individual Fe atom on the (0001) surface of Ti by transition-state theory on r²SCAN+rVV10 with PBEsol's prefactor (remark: this method missed its lab check on barriers; functionals disagree on its spin; only a scale, as the barrier is under 3 kT) => surface-diffusion hop rate per path, lowest-barrier direction, 100 °C 1.4e+11 s⁻¹, surface-diffusion hop rate per path, lowest-barrier direction, 250 °C 3.2e+11 s⁻¹, surface-diffusion hop rate per path, lowest-barrier direction, 400 °C 5.1e+11 s⁻¹
individual Ge atom on the (111) surface of Ni by transition-state theory on r²SCAN+rVV10 with RPBE's prefactor (remark: this method missed its lab check on barriers; only a scale, as the barrier is under 3 kT) => surface-diffusion hop rate per path, lowest-barrier direction, 250 °C 1.5e+11 s⁻¹, surface-diffusion hop rate per path, lowest-barrier direction, 400 °C 2.7e+11 s⁻¹
individual Mn atom on the (111) surface of Au by transition-state theory on r²SCAN+rVV10 (remark: this method missed its lab check on barriers; only a scale, as the barrier is under 3 kT) => surface-diffusion hop rate per path, lowest-barrier direction, 25 °C 1.7e+11 s⁻¹, surface-diffusion hop rate per path, lowest-barrier direction, 100 °C 2.9e+11 s⁻¹, surface-diffusion hop rate per path, lowest-barrier direction, 250 °C 5.3e+11 s⁻¹, surface-diffusion hop rate per path, lowest-barrier direction, 400 °C 7.4e+11 s⁻¹
a single Co adatom on Cu(111) with Bi in a quarter of its top layer by transition-state theory on r²SCAN+rVV10 (remark: not checked against measurements; the added element's arrangement is assumed) => surface-diffusion hop rate per path, lowest-barrier direction, 25 °C 16000 s⁻¹, surface-diffusion hop rate per path, lowest-barrier direction, 100 °C 730000 s⁻¹, surface-diffusion hop rate per path, lowest-barrier direction, 250 °C 5.5e+07 s⁻¹, surface-diffusion hop rate per path, lowest-barrier direction, 400 °C 6.1e+08 s⁻¹
single Na adatom on Si(100)-(2×1), with one OH and one H on each dimer, and every OH on the same side of the row by transition-state theory on PBEsol with r²SCAN+rVV10's prefactor (remark: the same calculation in r2SCAN+rVV10 missed its lab check on barriers; a lower route may have been missed) => surface-diffusion hop rate per path, lowest-barrier direction, 25 °C 510000 s⁻¹, surface-diffusion hop rate per path, lowest-barrier direction, 100 °C 1.2e+07 s⁻¹, surface-diffusion hop rate per path, lowest-barrier direction, 250 °C 4.5e+08 s⁻¹, surface-diffusion hop rate per path, lowest-barrier direction, 400 °C 3.3e+09 s⁻¹
isolated Ni adatom on Ru(0001) under 3% biaxial compressive strain by transition-state theory on RPBE with r²SCAN+rVV10's prefactor (remark: not checked against measurements) => surface-diffusion hop rate per path, lowest-barrier direction, 25 °C 3.8e+09 s⁻¹, surface-diffusion hop rate per path, lowest-barrier direction, 100 °C 1.5e+10 s⁻¹, surface-diffusion hop rate per path, lowest-barrier direction, 250 °C 7.4e+10 s⁻¹, surface-diffusion hop rate per path, lowest-barrier direction, 400 °C 1.8e+11 s⁻¹
lone hafnium adatom on a hexagonal BN monolayer by transition-state theory on HSE06//r²SCAN+rVV10 with r²SCAN+rVV10's prefactor (remark: the same calculation in r2SCAN+rVV10 missed its lab check on barriers; only a scale, as the barrier is under 3 kT) => surface-diffusion hop rate per path, lowest-barrier direction, 100 °C 1.4e+11 s⁻¹, surface-diffusion hop rate per path, lowest-barrier direction, 250 °C 3.1e+11 s⁻¹, surface-diffusion hop rate per path, lowest-barrier direction, 400 °C 4.8e+11 s⁻¹
a single Ni adatom on Pt(111) under 3% of biaxial tension by transition-state theory on RPBE with PBEsol's prefactor (remark: not checked against measurements) => surface-diffusion hop rate per path, lowest-barrier direction, 25 °C 2.7e+08 s⁻¹, surface-diffusion hop rate per path, lowest-barrier direction, 100 °C 1.9e+09 s⁻¹, surface-diffusion hop rate per path, lowest-barrier direction, 250 °C 1.7e+10 s⁻¹, surface-diffusion hop rate per path, lowest-barrier direction, 400 °C 5.7e+10 s⁻¹
single Zn adatom on monolayer MoTe$_2$ by transition-state theory on rev-vdW-DF2 with r²SCAN+rVV10's prefactor (remark: the same calculation in r2SCAN+rVV10 missed its lab check on barriers; only a scale, as the barrier is under 3 kT) => surface-diffusion hop rate per path, lowest-barrier direction, 25 °C 4.5e+11 s⁻¹, surface-diffusion hop rate per path, lowest-barrier direction, 100 °C 5.3e+11 s⁻¹, surface-diffusion hop rate per path, lowest-barrier direction, 250 °C 6.2e+11 s⁻¹, surface-diffusion hop rate per path, lowest-barrier direction, 400 °C 6.9e+11 s⁻¹
a single P adatom on bare AlN(10-10) by transition-state theory on rev-vdW-DF2 with r²SCAN+rVV10's prefactor (remark: the same calculation in r2SCAN+rVV10 missed its lab check on barriers) => surface-diffusion hop rate per path, lowest-barrier direction, 25 °C 5.8e-08 s⁻¹, surface-diffusion hop rate per path, lowest-barrier direction, 100 °C 0.00063 s⁻¹, surface-diffusion hop rate per path, lowest-barrier direction, 250 °C 25 s⁻¹, surface-diffusion hop rate per path, lowest-barrier direction, 400 °C 8900 s⁻¹
a single P adatom on bare NiSi(010), in the setting Pnma, whose b is the shortest axis by transition-state theory on r²SCAN+rVV10 (remark: this method missed its lab check on barriers; probably depends on the cell's size; the thin slab distorts; the surface is metastable, as it has a lower form) => surface-diffusion hop rate per path, lowest-barrier direction, 25 °C 0.0054 s⁻¹, surface-diffusion hop rate per path, lowest-barrier direction, 100 °C 5.8 s⁻¹, surface-diffusion hop rate per path, lowest-barrier direction, 250 °C 17000 s⁻¹, surface-diffusion hop rate per path, lowest-barrier direction, 400 °C 1.4e+06 s⁻¹
single W atom adsorbed on clean TaC(100) by transition-state theory on rev-vdW-DF2 with r²SCAN+rVV10's prefactor (remark: the same calculation in r2SCAN+rVV10 missed its lab check on barriers) => surface-diffusion hop rate per path, lowest-barrier direction, 25 °C 4.7e+07 s⁻¹, surface-diffusion hop rate per path, lowest-barrier direction, 100 °C 4.9e+08 s⁻¹, surface-diffusion hop rate per path, lowest-barrier direction, 250 °C 7e+09 s⁻¹, surface-diffusion hop rate per path, lowest-barrier direction, 400 °C 3.1e+10 s⁻¹
individual S atom on the (110) surface of W by transition-state theory on PBEsol with r²SCAN+rVV10's prefactor (remark: the same calculation in r2SCAN+rVV10 missed its lab check on barriers) => surface-diffusion hop rate per path, lowest-barrier direction, 25 °C 2.7 s⁻¹, surface-diffusion hop rate per path, lowest-barrier direction, 100 °C 620 s⁻¹, surface-diffusion hop rate per path, lowest-barrier direction, 250 °C 310000 s⁻¹, surface-diffusion hop rate per path, lowest-barrier direction, 400 °C 9.7e+06 s⁻¹
single adatom of Cu on Al(111) with one quarter of its top-layer sites taken by Co by transition-state theory on RPBE with PBEsol's prefactor (remark: not checked against measurements; the adatom is partly embedded, or the surface buckles under it; the clean slab's structure differs between functionals; the added element's arrangement is assumed; the prefactor is assumed, and may be tenfold off) => surface-diffusion hop rate per path, lowest-barrier direction, 25 °C 2.3e-11 s⁻¹, surface-diffusion hop rate per path, lowest-barrier direction, 100 °C 1.1e-06 s⁻¹, surface-diffusion hop rate per path, lowest-barrier direction, 250 °C 0.23 s⁻¹, surface-diffusion hop rate per path, lowest-barrier direction, 400 °C 200 s⁻¹
a single Pb adatom on Rh(100) by transition-state theory on r²SCAN+rVV10 (remark: this method missed its lab check on barriers; the program warned about an electronic state) => surface-diffusion hop rate per path, lowest-barrier direction, 25 °C 800 s⁻¹, surface-diffusion hop rate per path, lowest-barrier direction, 100 °C 59000 s⁻¹, surface-diffusion hop rate per path, lowest-barrier direction, 250 °C 8e+06 s⁻¹, surface-diffusion hop rate per path, lowest-barrier direction, 400 °C 1.2e+08 s⁻¹
In/H/Ge(100)-(2×1) (single In adatom, one H per dimer atom) by transition-state theory on PBEsol with r²SCAN+rVV10's prefactor (remark: the same calculation in r2SCAN+rVV10 missed its lab check on barriers; only a scale, as the barrier is under 3 kT) => surface-diffusion hop rate per path, lowest-barrier direction, 400 °C 5.2e+10 s⁻¹
a single F adatom on Nb(100) by transition-state theory on PBEsol with r²SCAN+rVV10's prefactor (remark: the same calculation in r2SCAN+rVV10 missed its lab check on barriers) => surface-diffusion hop rate per path, lowest-barrier direction, 25 °C 7e+08 s⁻¹, surface-diffusion hop rate per path, lowest-barrier direction, 100 °C 4.6e+09 s⁻¹, surface-diffusion hop rate per path, lowest-barrier direction, 250 °C 3.9e+10 s⁻¹, surface-diffusion hop rate per path, lowest-barrier direction, 400 °C 1.3e+11 s⁻¹
Au/1T-HfS$_2$ monolayer (single adatom) by transition-state theory on r²SCAN+rVV10 (remark: this method missed its lab check on barriers; may depend on the cell and k-mesh) => surface-diffusion hop rate per path, lowest-barrier direction, 25 °C 9.3e+09 s⁻¹, surface-diffusion hop rate per path, lowest-barrier direction, 100 °C 3e+10 s⁻¹, surface-diffusion hop rate per path, lowest-barrier direction, 250 °C 1.2e+11 s⁻¹
a single Ru adatom on Ag(111) under 3% of biaxial tension by transition-state theory on PBEsol with r²SCAN+rVV10's prefactor (remark: not checked against measurements; only a scale, as the barrier is under 3 kT) => surface-diffusion hop rate per path, lowest-barrier direction, 25 °C 4.9e+11 s⁻¹, surface-diffusion hop rate per path, lowest-barrier direction, 100 °C 6.3e+11 s⁻¹, surface-diffusion hop rate per path, lowest-barrier direction, 250 °C 8.4e+11 s⁻¹, surface-diffusion hop rate per path, lowest-barrier direction, 400 °C 9.8e+11 s⁻¹